Computed values

Th3Al2 (space group P4/mbm) by r2SCAN -> λ_dip (reflectance) 580 nm, reflectivity at the bottom of the spectral dip 67 %
tetragonal AuLa2O2 (space group I4/mmm) by r2SCAN -> λ_dip (reflectance) 710 nm, reflectivity at the bottom of the spectral dip 7 %
monoclinic VSe2 (space group C2/m) by r²SCAN+rVV10 -> λ_dip (reflectance) 450 nm, reflectivity at the bottom of the spectral dip 31 %
HfIrZn11 (space group C2/m) by r2SCAN -> λ_dip (reflectance) 480 nm, reflectivity at the bottom of the spectral dip 50 %
tetragonal Ga2PdCo (space group P4/mmm) by r2SCAN -> λ_dip (reflectance) 570 nm, reflectivity at the bottom of the spectral dip 39 %
tetragonal CuYP2 (space group P4/nmm) by r2SCAN -> λ_dip (reflectance) 470 nm, reflectivity at the bottom of the spectral dip 36 %
cubic GaCuScY (space group F-43m) by r2SCAN -> λ_dip (reflectance) 480 nm, reflectivity at the bottom of the spectral dip 40 %
monoclinic Y6AsTe2Se3 (space group C2/m) by r²SCAN+rVV10 -> λ_dip (reflectance) 460 nm, reflectivity at the bottom of the spectral dip 17 %
tetragonal IrCoTi2Y (space group I4mm) by r2SCAN -> λ_dip (reflectance) 410 nm, reflectivity at the bottom of the spectral dip 47 %
rhombohedral Al4CuLaGe2 (space group R-3m) by r2SCAN -> λ_dip (reflectance) 410 nm, reflectivity at the bottom of the spectral dip 47 %
tetragonal VRu2Ge (space group P4/mmm) by r2SCAN -> λ_dip (reflectance) 700 nm, reflectivity at the bottom of the spectral dip 55 %
Ba2Ag3AlGe4 (space group P-4m2) by r2SCAN -> λ_dip (reflectance) 640 nm, reflectivity at the bottom of the spectral dip 42 %
TiTaPd2 (space group P4/mmm) by r2SCAN -> λ_dip (reflectance) 420 nm, reflectivity at the bottom of the spectral dip 43 %
Y4NiIr3 (space group Pmmm) by r2SCAN -> λ_dip (reflectance) 490 nm, reflectivity at the bottom of the spectral dip 36 %
cubic SnCuPdTi (space group F-43m) by r2SCAN -> λ_dip (reflectance) 520 nm, reflectivity at the bottom of the spectral dip 35 %
tetragonal IrCoTiGe (space group I-4m2) by r2SCAN -> λ_dip (reflectance) 500 nm, reflectivity at the bottom of the spectral dip 50 %
tetragonal Pb2MgLi (space group P4/mmm) by r2SCAN -> λ_dip (reflectance) 400 nm, reflectivity at the bottom of the spectral dip 26 %
Cs3Tl2I2Br5 (space group I4/mmm) by r²SCAN+rVV10 -> λ_dip (reflectance) 470 nm, reflectivity at the bottom of the spectral dip 8 %
trigonal InSr3Li2 (space group P-3m1) by r2SCAN -> λ_dip (reflectance) 620 nm, reflectivity at the bottom of the spectral dip 43 %
Ni3PdAl4 (space group P4/mmm) by r2SCAN -> λ_dip (reflectance) 580 nm, reflectivity at the bottom of the spectral dip 29 %
hexagonal Co2AsTe2 (space group P6_3/mmc) by r²SCAN+rVV10 -> λ_dip (reflectance) 520 nm, reflectivity at the bottom of the spectral dip 43 %
Heusler LuPd2In (space group Fm-3m) by r2SCAN -> λ_dip (reflectance) 430 nm, reflectivity at the bottom of the spectral dip 23 %
cubic Ir4ZrMg3 (space group Im-3m) by r2SCAN -> λ_dip (reflectance) 750 nm, reflectivity at the bottom of the spectral dip 46 %
YRu2RhC (space group P4/mmm) by r2SCAN -> λ_dip (reflectance) 670 nm, reflectivity at the bottom of the spectral dip 46 %
tetragonal ZnPd7Ca2P3 (space group I-4m2) by r2SCAN -> λ_dip (reflectance) 620 nm, reflectivity at the bottom of the spectral dip 47 %
hexagonal Ga2Ra (space group P6/mmm) by r2SCAN -> λ_dip (reflectance) 630 nm, reflectivity at the bottom of the spectral dip 33 %
tetragonal Cu4Pd8La (space group I4/mmm) by r2SCAN -> λ_dip (reflectance) 480 nm, reflectivity at the bottom of the spectral dip 51 %
trigonal Al2Ga2AgY (space group P-3m1) by r2SCAN -> λ_dip (reflectance) 460 nm, reflectivity at the bottom of the spectral dip 57 %
orthorhombic IrRhSr2N2 (space group Pmmm) by r2SCAN -> λ_dip (reflectance) 480 nm, reflectivity at the bottom of the spectral dip 37 %
monoclinic Ag2Sb (space group C2/m) by r2SCAN -> λ_dip (reflectance) 480 nm, reflectivity at the bottom of the spectral dip 58 %
trigonal Sn2Li4Na3 (space group P-3m1) by r2SCAN -> λ_dip (reflectance) 530 nm, reflectivity at the bottom of the spectral dip 25 %
Ba2SnSbO6 (space group Fm-3m) by r2SCAN -> λ_dip (reflectance) 560 nm, reflectivity at the bottom of the spectral dip 1 %